Formula  Space group  System  Theory  Remark  Result
Be4MnRu  P6_3mc, #186  neutral vacancy on the ruthenium sublattice, 36-atom supercell  DFT (PBE)  -  density of electronic states g(E) within roughly 0.4 eV on either side of the Fermi level 0.385 states/eV per atom; degree of spin polarisation around E_F 26.30 %; net magnetic moment of the simulation cell (spin only) 16.71 μB; highest spin moment of any atom 2.893 μB
Co2Pd  P-3m1, #164  -  DFT (PBEsol)  -  density of electronic states g(E) within roughly 0.4 eV on either side of the Fermi level 1.041 states/eV per atom; degree of spin polarisation around E_F -62.29 %; highest spin moment of any atom 1.829 μB
Rb2PdAgF6  I4/mmm, #139  -  DFT (PBE)  -  density of electronic states g(E) within roughly 0.4 eV on either side of the Fermi level 0.291 states/eV per atom
InNa3O2  Pmmm, #47  neutral vacancy on the indium sublattice, 24-atom supercell  r2SCAN meta-GGA  -  density of electronic states g(E) within roughly 0.4 eV on either side of the Fermi level 0.205 states/eV per atom
YCoNi3B  C222, #21  -  DFT (PBEsol)  doubtful  density of electronic states g(E) within roughly 0.4 eV on either side of the Fermi level 0.759 states/eV per atom
TiRuO4  Cmmm, #65  -  DFT-LDA  -  density of electronic states g(E) within roughly 0.4 eV on either side of the Fermi level 0.618 states/eV per atom; degree of spin polarisation around E_F -21.95 %; highest spin moment of any atom 0.659 μB
Ti4CN3  R-3m, #166  -  optB88-vdW  -  density of electronic states g(E) within roughly 0.4 eV on either side of the Fermi level 0.366 states/eV per atom
TiHfCN  R3m  neutral C vacancy, 28-atom cell  DFT (PBEsol)  -  density of electronic states g(E) within roughly 0.4 eV on either side of the Fermi level 0.300 states/eV per atom
Ta  Im-3m  neutral O interstitial, 32-atom cell  AM05  -  density of electronic states g(E) within roughly 0.4 eV on either side of the Fermi level 1.121 states/eV per atom
Mg4GaBi  R-3m  Pb substituting for Bi, 25% Pb  PBEsol+D3  -  density of electronic states g(E) within roughly 0.4 eV on either side of the Fermi level 0.193 states/eV per atom
YIn3N4  Pm-3m  -  DFT (PBEsol)  doubtful: the average over energy may be far from the value at the Fermi level itself, and can even change the other way  density of electronic states g(E) within roughly 0.4 eV on either side of the Fermi level 0.221 states/eV per atom
MnFe2Co2Ni7  Pmmm, #47  -  DFT (PBE)  -  density of electronic states g(E) within roughly 0.4 eV on either side of the Fermi level 0.877 states/eV per atom; degree of spin polarisation around E_F -36.39 %; highest spin moment of any atom 3.199 μB
PtPdSi2  Pmn2_1, #31  neutral vacancy on the silicon sublattice (site 2 of 2), biaxially strained by +1.6% in the (001) plane (ordered-cell indices), supercell of 32 atoms  DFT (PBE)  -  density of electronic states g(E) within roughly 0.4 eV on either side of the Fermi level 0.240 states/eV per atom
Ba2NbRuO6  Fm-3m  -  DFT (PBEsol)  -  density of electronic states g(E) within roughly 0.4 eV on either side of the Fermi level 0.308 states/eV per atom; degree of spin polarisation around E_F -55.22 %; highest spin moment of any atom 0.692 μB
PbSnS3  R3m, #160  at a (0001) biaxial strain of +0.8%, indices referred to the ordered structure's axes  DFT-LDA  -  density of electronic states g(E) within roughly 0.4 eV on either side of the Fermi level 0.235 states/eV per atom
InAlAsSb  R3m, #160  -  DFT (PBEsol)  -  density of electronic states g(E) within roughly 0.4 eV on either side of the Fermi level 0.428 states/eV per atom